DFT results

At the transition-state theory on r²SCAN+rVV10 level, the reaction O-[C5H15N2Si]* + Ru(EtCp)2 → O-Ru(EtCp)* + [C5H15N2Si]EtCp (Ru(EtCp)2 = bis(ethylcyclopentadienyl)ruthenium) at a full inhibitor layer of tris(dimethylamino)(methyl)silane (bound by SiMe(NMe2)3 + H* → SiC5H15N2* + C2H7N; 0.7 per nm²) on methyl-functionalized amorphous SiO2 (model of SiOCH) with 2.8 Si-CH3/nm² and 1.4 OH/nm² (1.45 nm² supercell, gas pressure 10 Pa) (remark: not checked against measurements; from a constrained structure, not a true saddle; one patch of a glass that a learned potential made; the final products' energy is unknown; the slab may have a lower form; with estimated vibrations) shows a log10 of the net turnover frequency in s⁻¹ at 150 °C, neglecting competing reactions of -43.0, a log10 of the net turnover frequency in s⁻¹ at 250 °C, neglecting competing reactions of -35.0 and a log10 of the net turnover frequency in s⁻¹ at 350 °C, neglecting competing reactions of -29.6.